Relaxed structures from a DFT study of these cases:
- B in place of one Ti atom 0.4 Å below the Si/Ti-terminated TiSi(210) surface; axes b < c < a
- B in place of one Ti atom 0.8 Å below the Si/Ti-terminated TiSi(210) surface; axes b < c < a
- B in place of one Ti atom 3.1 Å below the Si/Ti-terminated TiSi(210) surface; axes b < c < a
- B in place of one Ti atom 5.1 Å below the Si/Ti-terminated TiSi(210) surface; axes b < c < a

They can include metastable forms, forms that only their symmetry keeps from distorting, and reference structures, such as a clean host or a free molecule. Many lattices were held, and may come from another functional. Learned potentials proposed many of the starting structures, and made any amorphous part.

A slab (1 B, 40 Si and 39 Ti atoms), relaxed in rev-vdW-DF2 with the first 24 atoms held:
80
Lattice="10.9641 0 0 -4.5495 8.8918 0 0 0 24" pbc="T T F"
Si 2.249 3.132 5.5
Si 7.063 4.437 5.5
Si -0.026 7.578 5.5
Si 4.788 8.883 5.5
Ti 0.701 1.08 5.642
Ti 4.493 4.382 5.642
Ti -1.574 5.526 5.642
Ti 2.218 8.828 5.642
Ti 3.853 1.25 6.136
Ti 8.75 2.393 6.136
Ti 1.578 5.696 6.136
Ti 6.475 6.839 6.136
Si 6.18 2.338 6.278
Si 0.03 3.644 6.278
Si 3.905 6.785 6.278
Si -2.245 8.089 6.278
Si -0.157 1.901 7.926
Si 4.657 3.206 7.926
Si -2.432 6.347 7.926
Si 2.382 7.652 7.926
Ti 2.087 3.151 8.068
Ti 6.984 4.295 8.068
Ti -0.188 7.597 8.068
Ti 4.709 8.741 8.068
Ti 1.445 0.031 8.572
Ti 6.352 1.151 8.572
Ti -0.831 4.48 8.58
Ti 4.074 5.599 8.578
Si 3.78 1.102 8.723
Si 8.591 2.411 8.692
Si 1.494 5.563 8.702
Si 6.317 6.852 8.691
Si 8.405 0.684 10.355
Si 2.261 1.981 10.363
Si 6.135 5.125 10.363
Si -0.012 6.446 10.38
Ti -0.315 1.937 10.481
Ti 4.585 3.073 10.49
Ti -2.59 6.371 10.493
Ti 2.318 7.515 10.494
Ti 7.76 3.248 10.969
Ti 1.687 4.394 10.981
Ti 5.461 7.682 10.951
Si 6.192 1.196 11.131
Si -0.875 4.34 11.145
Si -3.171 8.774 11.131
Ti -0.614 8.846 11.067
Si 3.925 5.638 11.151
Si -0.194 0.756 12.699
Si 3.753 3.864 12.761
Si -2.405 5.219 12.757
Si 1.443 8.351 12.757
Ti 8.218 0.714 12.946
Ti 2.147 1.795 12.954
Ti 5.978 5.153 12.96
Ti -0.106 6.321 12.991
Ti 5.404 2.036 13.402
Ti -0.706 3.153 13.431
Ti 3.051 6.451 13.445
Ti -3.005 7.615 13.392
Si 7.676 3.168 13.54
Si 1.547 4.344 13.549
Si 5.36 7.59 13.517
Si 3.809 0.056 13.826
B 1.92 0.507 14.919
Ti -0.242 0.627 15.214
Ti 3.676 3.973 15.263
Ti -2.384 5.112 15.262
Ti 1.414 8.369 15.267
Si 1.473 2.585 15.422
Si 3.926 8.352 15.426
Si 6.271 3.925 15.465
Si -0.853 7.17 15.475
Ti 7.912 1.911 15.672
Ti 0.74 5.214 15.724
Ti 5.63 6.366 15.668
Si 5.195 1.866 15.993
Si -3.162 7.657 16.021
Si -0.828 3.118 16.089
Si 3.011 6.292 16.13

A slab (1 B, 40 Si and 39 Ti atoms), relaxed in rev-vdW-DF2 with the first 24 atoms held:
80
Lattice="10.9641 0 0 -4.5495 8.8918 0 0 0 24" pbc="T T F"
Si 2.249 3.132 5.5
Si 7.063 4.437 5.5
Si -0.026 7.578 5.5
Si 4.788 8.883 5.5
Ti 0.701 1.08 5.642
Ti 4.493 4.382 5.642
Ti -1.574 5.526 5.642
Ti 2.218 8.828 5.642
Ti 3.853 1.25 6.136
Ti 8.75 2.393 6.136
Ti 1.578 5.696 6.136
Ti 6.475 6.839 6.136
Si 6.18 2.338 6.278
Si 0.03 3.644 6.278
Si 3.905 6.785 6.278
Si -2.245 8.089 6.278
Si -0.157 1.901 7.926
Si 4.657 3.206 7.926
Si -2.432 6.347 7.926
Si 2.382 7.652 7.926
Ti 2.087 3.151 8.068
Ti 6.984 4.295 8.068
Ti -0.188 7.597 8.068
Ti 4.709 8.741 8.068
Ti 1.444 0.031 8.574
Ti 6.354 1.152 8.565
Ti -0.832 4.477 8.58
Ti 4.074 5.596 8.565
Si 3.777 1.105 8.71
Si 8.593 2.408 8.696
Si 1.492 5.563 8.699
Si 6.316 6.854 8.695
Si 8.413 0.677 10.363
Si 2.261 1.974 10.355
Si 6.133 5.125 10.358
Si -0.017 6.438 10.377
Ti -0.312 1.923 10.5
Ti 4.583 3.067 10.488
Ti -2.588 6.365 10.502
Ti 2.299 7.52 10.502
Ti 7.752 3.242 10.97
Ti 1.684 4.39 10.969
Ti 5.474 7.687 10.968
Ti -0.609 8.848 11.032
Si 6.201 1.19 11.118
Si -0.876 4.328 11.144
Si 3.919 5.664 11.126
Si -3.164 8.764 11.136
Si 3.747 3.927 12.718
Si -0.122 0.749 12.76
Si -2.4 5.203 12.756
Si 1.431 8.366 12.771
Ti 2.233 1.834 12.949
Ti 5.977 5.156 12.949
Ti 8.241 0.705 12.956
Ti -0.087 6.275 12.985
Ti 5.383 2.049 13.367
Ti -0.704 3.14 13.433
Ti 3.029 6.475 13.431
Ti -3.027 7.562 13.423
Si 7.672 3.149 13.534
Si 1.545 4.342 13.542
Si 5.341 7.589 13.534
Si -0.783 8.852 13.718
B 3.559 1.728 14.836
Ti 3.63 3.954 15.223
Ti -0.211 0.605 15.253
Ti -2.445 5.067 15.264
Ti 1.36 8.346 15.28
Si 1.442 2.592 15.441
Si 6.212 3.922 15.421
Si 3.92 8.36 15.449
Si -0.93 7.137 15.482
Ti 7.876 1.899 15.671
Ti 0.71 5.2 15.715
Ti 5.609 6.337 15.676
Si -3.197 7.566 16.047
Si 5.201 1.85 16.057
Si -0.885 3.136 16.088
Si 2.983 6.291 16.112

A slab (1 B, 40 Si and 39 Ti atoms), relaxed in rev-vdW-DF2 with the first 24 atoms held:
80
Lattice="10.9641 0 0 -4.5495 8.8918 0 0 0 24" pbc="T T F"
Si 2.249 3.132 5.5
Si 7.063 4.437 5.5
Si -0.026 7.578 5.5
Si 4.788 8.883 5.5
Ti 0.701 1.08 5.642
Ti 4.493 4.382 5.642
Ti -1.574 5.526 5.642
Ti 2.218 8.828 5.642
Ti 3.853 1.25 6.136
Ti 8.75 2.393 6.136
Ti 1.578 5.696 6.136
Ti 6.475 6.839 6.136
Si 6.18 2.338 6.278
Si 0.03 3.644 6.278
Si 3.905 6.785 6.278
Si -2.245 8.089 6.278
Si -0.157 1.901 7.926
Si 4.657 3.206 7.926
Si -2.432 6.347 7.926
Si 2.382 7.652 7.926
Ti 2.087 3.151 8.068
Ti 6.984 4.295 8.068
Ti -0.188 7.597 8.068
Ti 4.709 8.741 8.068
Ti 1.444 0.032 8.574
Ti 6.349 1.152 8.574
Ti -0.835 4.476 8.572
Ti 4.077 5.597 8.574
Si 3.772 1.117 8.701
Si 8.59 2.408 8.697
Si 1.497 5.554 8.703
Si 6.316 6.856 8.692
Si 6.138 5.121 10.346
Si 8.408 0.681 10.365
Si 2.267 1.989 10.372
Si -0.009 6.424 10.365
Ti -0.313 1.925 10.488
Ti 4.579 3.08 10.53
Ti -2.59 6.368 10.494
Ti 2.324 7.502 10.486
Ti 7.751 3.244 10.974
Ti 1.687 4.39 10.999
Ti 5.467 7.681 10.967
Ti -0.597 8.835 10.975
Si 6.196 1.203 11.142
Si -0.887 4.326 11.133
Si 3.932 5.61 11.148
Si -3.164 8.776 11.136
Si -0.142 0.789 12.742
Si 1.472 8.317 12.724
Si -2.398 5.225 12.762
Ti 2.182 1.809 12.941
Si 3.746 3.876 12.918
Ti 6.007 5.198 12.909
Ti -0.084 6.27 12.947
Ti 8.231 0.723 12.958
Ti -0.755 3.156 13.425
Ti 3.098 6.449 13.415
Ti -3 7.613 13.447
Ti 5.361 1.964 13.464
Si 7.625 3.172 13.544
Si 5.382 7.65 13.526
Si -0.722 8.799 13.544
Si 1.487 4.362 13.553
B 4.442 4.921 14.63
Ti -0.201 0.663 15.246
Ti 1.381 8.289 15.211
Ti -2.49 5.093 15.276
Si 1.333 2.789 15.38
Si 6.121 3.897 15.406
Si -0.946 7.174 15.436
Si 3.94 8.316 15.455
Ti 2.977 0.841 15.69
Ti 7.859 1.872 15.672
Ti 0.643 5.278 15.712
Ti 5.7 6.388 15.652
Si 3.143 6.022 16.007
Si 5.341 1.705 16.146
Si -0.928 3.177 16.08
Si -3.157 7.692 16.132

A slab (1 B, 40 Si and 39 Ti atoms), relaxed in rev-vdW-DF2 with the first 24 atoms held:
80
Lattice="10.9641 0 0 -4.5495 8.8918 0 0 0 24" pbc="T T F"
Si 2.249 3.132 5.5
Si 7.063 4.437 5.5
Si -0.026 7.578 5.5
Si 4.788 8.883 5.5
Ti 0.701 1.08 5.642
Ti 4.493 4.382 5.642
Ti -1.574 5.526 5.642
Ti 2.218 8.828 5.642
Ti 3.853 1.25 6.136
Ti 8.75 2.393 6.136
Ti 1.578 5.696 6.136
Ti 6.475 6.839 6.136
Si 6.18 2.338 6.278
Si 0.03 3.644 6.278
Si 3.905 6.785 6.278
Si -2.245 8.089 6.278
Si -0.157 1.901 7.926
Si 4.657 3.206 7.926
Si -2.432 6.347 7.926
Si 2.382 7.652 7.926
Ti 2.087 3.151 8.068
Ti 6.984 4.295 8.068
Ti -0.188 7.597 8.068
Ti 4.709 8.741 8.068
Ti 1.441 0.032 8.586
Ti 6.346 1.145 8.569
Ti -0.833 4.472 8.58
Ti 4.078 5.598 8.571
Si 3.768 1.109 8.693
Si 8.592 2.382 8.705
Si 1.497 5.561 8.699
Si 6.319 6.855 8.687
Si 2.273 1.975 10.375
Si 6.132 5.129 10.357
Si -0.005 6.43 10.372
Si 8.438 0.709 10.477
Ti -0.295 1.935 10.479
Ti 4.59 3.06 10.479
Ti -2.587 6.378 10.503
Ti 2.314 7.52 10.486
Ti 5.496 7.681 10.941
Ti 7.752 3.28 10.951
Ti 1.694 4.391 10.978
Ti -0.578 8.838 10.97
Si 6.224 1.221 11.148
Si -0.875 4.33 11.144
Si 3.927 5.646 11.131
Si -3.164 8.794 11.173
Si -0.271 0.78 12.744
Si 3.763 3.866 12.744
Si -2.407 5.213 12.77
Si 1.605 8.416 12.794
Ti 2.192 1.788 12.977
Ti 5.993 5.156 12.952
Ti -0.051 6.267 12.961
Ti 5.361 2.016 13.441
Ti 3.072 6.405 13.426
Si 7.683 3.101 13.527
Ti -0.698 3.192 13.453
Ti -3.005 7.606 13.454
Si 5.311 7.608 13.489
Si -0.677 8.779 13.534
Si 1.564 4.328 13.551
B 3.824 8.096 14.844
Ti 10.681 0.548 15.307
Ti 3.64 3.917 15.26
Ti -2.43 5.105 15.273
Ti 1.482 8.369 15.298
Si 1.319 2.697 15.449
Si 6.248 3.937 15.425
Si -0.884 7.188 15.418
Ti 7.938 1.713 15.598
Ti 3.005 0.837 15.687
Ti 0.715 5.252 15.698
Ti 5.605 6.453 15.671
Si 5.304 1.855 16.088
Si -0.942 3.174 16.076
Si 3.047 6.37 16.071
Si -3.135 7.635 16.093
Si 4.1 8.459 16.823

A slab (1 B, 40 Si and 39 Ti atoms), relaxed in rev-vdW-DF2 with the first 24 atoms held:
80
Lattice="10.9641 0 0 -4.5495 8.8918 0 0 0 24" pbc="T T F"
Si 2.249 3.132 5.5
Si 7.063 4.437 5.5
Si -0.026 7.578 5.5
Si 4.788 8.883 5.5
Ti 0.701 1.08 5.642
Ti 4.493 4.382 5.642
Ti -1.574 5.526 5.642
Ti 2.218 8.828 5.642
Ti 3.853 1.25 6.136
Ti 8.75 2.393 6.136
Ti 1.578 5.696 6.136
Ti 6.475 6.839 6.136
Si 6.18 2.338 6.278
Si 0.03 3.644 6.278
Si 3.905 6.785 6.278
Si -2.245 8.089 6.278
Si -0.157 1.901 7.926
Si 4.657 3.206 7.926
Si -2.432 6.347 7.926
Si 2.382 7.652 7.926
Ti 2.087 3.151 8.068
Ti 6.984 4.295 8.068
Ti -0.188 7.597 8.068
Ti 4.709 8.741 8.068
Ti 1.437 0.031 8.581
Ti 6.367 1.152 8.6
Ti -0.837 4.478 8.557
Ti 4.068 5.599 8.571
Si 3.769 1.109 8.691
Si 8.603 2.385 8.713
Si 1.493 5.569 8.706
Si 6.311 6.856 8.69
Si 6.117 5.132 10.347
Si 2.27 1.964 10.376
Si 0.015 6.455 10.392
Si 8.441 0.714 10.52
Ti -0.279 1.925 10.475
Ti 4.582 3.059 10.476
Ti -2.587 6.392 10.457
Ti 2.326 7.536 10.525
Ti 7.721 3.249 10.938
Ti -0.638 8.817 10.95
Ti 1.676 4.374 10.973
Ti 5.478 7.665 10.972
Si 6.142 1.144 11.141
Si -0.897 4.337 11.097
Si 3.899 5.633 11.138
Si -3.187 8.777 11.168
B 7.874 1.642 12.645
Si 3.733 3.835 12.733
Si -2.388 5.297 12.705
Si -0.295 0.739 12.759
Ti 5.933 5.184 12.913
Ti 2.191 1.723 12.971
Ti -0.02 6.222 12.953
Si 2.419 8.715 13.038
Ti -0.801 3.148 13.347
Ti 5.344 2.005 13.384
Si 7.532 3.39 13.476
Si 1.533 4.244 13.539
Ti 3.081 6.305 13.495
Ti -2.997 7.62 13.465
Si -0.556 8.696 13.506
Si 5.33 7.573 13.561
Ti 7.912 1.555 15.004
Ti 3.65 3.769 15.25
Ti -2.435 5.01 15.219
Ti -0.132 0.509 15.303
Ti 1.368 8.174 15.287
Si 1.325 2.632 15.447
Si -0.934 7.09 15.4
Si 6.239 3.781 15.469
Ti 2.975 0.722 15.638
Ti 5.655 6.225 15.644
Ti 0.664 5.157 15.686
Si 4.01 8.146 15.671
Si 5.316 1.672 16.007
Si -0.989 3.007 15.969
Si -3.158 7.514 16.125
Si 3.001 6.09 16.163

A slab (1 B, 40 Si and 39 Ti atoms), relaxed in rev-vdW-DF2 with the first 24 atoms held:
80
Lattice="10.9641 0 0 -4.5495 8.8918 0 0 0 24" pbc="T T F"
Si 2.249 3.132 5.5
Si 7.063 4.437 5.5
Si -0.026 7.578 5.5
Si 4.788 8.883 5.5
Ti 0.701 1.08 5.642
Ti 4.493 4.382 5.642
Ti -1.574 5.526 5.642
Ti 2.218 8.828 5.642
Ti 3.853 1.25 6.136
Ti 8.75 2.393 6.136
Ti 1.578 5.696 6.136
Ti 6.475 6.839 6.136
Si 6.18 2.338 6.278
Si 0.03 3.644 6.278
Si 3.905 6.785 6.278
Si -2.245 8.089 6.278
Si -0.157 1.901 7.926
Si 4.657 3.206 7.926
Si -2.432 6.347 7.926
Si 2.382 7.652 7.926
Ti 2.087 3.151 8.068
Ti 6.984 4.295 8.068
Ti -0.188 7.597 8.068
Ti 4.709 8.741 8.068
Ti 4.078 5.579 8.543
Ti 1.47 0.047 8.555
Ti 6.373 1.142 8.588
Ti -0.841 4.475 8.579
Si 3.79 1.119 8.705
Si 8.593 2.383 8.721
Si 1.492 5.553 8.689
Si 6.316 6.909 8.809
Si 2.276 1.961 10.376
Si 6.165 5.132 10.376
Si -0.016 6.424 10.365
Si 8.596 0.497 10.462
Ti -0.295 1.978 10.475
Ti 4.612 3.068 10.497
Ti -2.558 6.367 10.486
Ti 2.286 7.5 10.501
Ti 7.771 3.21 10.987
Ti 1.707 4.405 10.967
Ti -0.603 8.851 10.983
Si 6.24 1.187 11.138
Si 3.969 5.732 11.131
Si -3.288 8.742 11.083
Si -0.881 4.345 11.154
B 4.029 7.674 11.873
Si -0.116 0.845 12.721
Si 3.738 3.926 12.747
Si -2.426 5.246 12.756
Si 1.442 8.353 12.773
Ti 8.234 0.748 13.02
Ti 2.218 1.848 12.968
Ti 5.963 5.163 12.96
Ti -0.083 6.282 12.962
Ti 5.335 2.033 13.432
Ti -2.992 7.639 13.418
Si 5.368 7.629 13.447
Ti -0.741 3.188 13.451
Si 1.527 4.351 13.543
Ti 3.011 6.443 13.525
Si -0.741 8.822 13.548
Si 7.632 3.19 13.558
Ti -0.22 0.661 15.213
Ti 3.605 3.944 15.27
Ti -2.473 5.111 15.264
Ti 1.34 8.386 15.277
Si 1.316 2.755 15.44
Si 6.187 3.95 15.442
Si -0.961 7.203 15.442
Si 3.922 8.384 15.46
Ti 5.583 6.386 15.632
Ti 2.95 0.856 15.694
Ti 7.881 1.935 15.704
Ti 0.69 5.304 15.699
Si 5.252 1.864 16.108
Si -0.921 3.216 16.114
Si -3.218 7.661 16.072
Si 2.98 6.301 16.177

A slab (1 B, 40 Si and 39 Ti atoms), relaxed in rev-vdW-DF2 with the first 24 atoms held:
80
Lattice="10.9641 0 0 -4.5495 8.8918 0 0 0 24" pbc="T T F"
Si 2.249 3.132 5.5
Si 7.063 4.437 5.5
Si -0.026 7.578 5.5
Si 4.788 8.883 5.5
Ti 0.701 1.08 5.642
Ti 4.493 4.382 5.642
Ti -1.574 5.526 5.642
Ti 2.218 8.828 5.642
Ti 3.853 1.25 6.136
Ti 8.75 2.393 6.136
Ti 1.578 5.696 6.136
Ti 6.475 6.839 6.136
Si 6.18 2.338 6.278
Si 0.03 3.644 6.278
Si 3.905 6.785 6.278
Si -2.245 8.089 6.278
Si -0.157 1.901 7.926
Si 4.657 3.206 7.926
Si -2.432 6.347 7.926
Si 2.382 7.652 7.926
Ti 2.087 3.151 8.068
Ti 6.984 4.295 8.068
Ti -0.188 7.597 8.068
Ti 4.709 8.741 8.068
Ti 1.47 0.045 8.553
Ti 6.351 1.151 8.573
Ti -0.832 4.465 8.572
Ti 4.095 5.604 8.598
Si 3.786 1.12 8.706
Si 8.586 2.382 8.72
Si 1.502 5.553 8.694
Si 6.322 6.906 8.752
Si 8.484 0.576 10.406
Si 2.273 1.943 10.369
Si 6.153 5.18 10.427
Ti -2.524 6.357 10.446
Si 0.006 6.408 10.368
Ti -0.299 1.929 10.476
Ti 4.603 3.089 10.495
Ti 2.277 7.506 10.482
Ti 7.728 3.212 10.969
Ti 1.66 4.349 10.961
Ti -0.637 8.812 10.973
Si 6.199 1.167 11.13
Si -0.906 4.307 11.144
Si -3.332 8.684 11.074
Si 3.913 5.69 11.174
B 6.711 6.729 11.811
Si -0.224 0.76 12.709
Si 3.668 3.835 12.726
Si 1.442 8.285 12.749
Si -2.464 5.192 12.754
Ti 2.133 1.736 12.949
Ti 8.188 0.676 12.975
Ti 5.881 5.044 13.041
Ti -0.125 6.228 12.956
Si 5.301 7.517 13.349
Ti 5.301 1.962 13.431
Ti -0.773 3.122 13.438
Si 7.605 3.108 13.542
Si 1.494 4.285 13.531
Ti 2.997 6.385 13.465
Ti -3.018 7.578 13.474
Si -0.749 8.747 13.538
Ti -0.218 0.548 15.207
Ti 3.575 3.865 15.248
Ti -2.511 5.036 15.263
Ti 1.299 8.312 15.27
Si 1.281 2.67 15.428
Si 3.886 8.307 15.412
Si 6.166 3.866 15.488
Si -0.981 7.122 15.453
Ti 5.574 6.33 15.62
Ti 2.91 0.766 15.679
Ti 7.852 1.845 15.677
Ti 0.651 5.216 15.682
Si 5.211 1.78 16.1
Si -0.952 3.123 16.097
Si 2.955 6.228 16.116
Si -3.228 7.577 16.128
